When the 193Ir Mössbauer resonance in TiIr₄Al₃ (space group I4/mmm, no. 139) is calculated with r2SCAN, the δ(Ir) relative to metallic Ir is 0.03 mm/s.
When Ce₆MnSi₂S₁₄ (space group P3, no. 143) is calculated with r2SCAN, the nearest-neighbour Si–S distance is 2.10 Å, the nearest-neighbour Mn–S distance is 2.59 Å and the nearest-neighbour Ce–S distance is 2.84 Å.
When HfZr2NiRh2Al3 (space group Amm2) is calculated with r2SCAN, the Vzz at the Rh nucleus is 17.3 ×10²¹ V/m² and the Rh quadrupolar asymmetry parameter ηQ is 0.03.
We ran r2SCAN on Ti₆RhGa₅ (space group Immm, no. 71) and found that its stiffness coefficient c11 is 180 GPa, its stiffness coefficient c12 is 115 GPa, its stiffness coefficient c13 is 102 GPa, its stiffness coefficient c22 is 192 GPa, its stiffness coefficient c23 is 96.7 GPa and its stiffness coefficient c33 is 188 GPa.